Computed values

Compound  Space group  System  Method  Remark  Result
TaSiC₂  No. 156  -  WC  doubtful: it includes the strain energy of another functional's geometry  heat of formation 0.07 eV per atom
KLiTaNbO₆  No. 146  -  SevenNet-0 (machine-learned potential)  without LO-TO splitting  highest phonon wavenumber at q = 0 (without LO–TO splitting) 898 cm⁻¹
B2 ScCu  No. 221  -  DFT-LDA  -  C44 53.88 GPa; VRH Poisson's ratio 0.317; polycrystalline longitudinal sound velocity 5.417 km s⁻¹; aggregate shear-wave velocity V_S 2.803 km s⁻¹; θ_D^el 371.0 K
ScSbSeTe₂  No. 11  -4.5% biaxial strain in (001), no Poisson relaxation  GGA-PBEsol  -  hole eff. mass (directional harmonic avg.) 0.378 m₀